{"formula": "ordered CsAuTe2.5Se0.5", "sg": "C2, #5", "xc": "vdW-DF-cx", "remark": "doubtful: it includes the strain energy of another functional's geometry", "energy of mixing from CsAuSe3 and CsAuTe3 in the C2/c structure [meV/atom]": 4.458}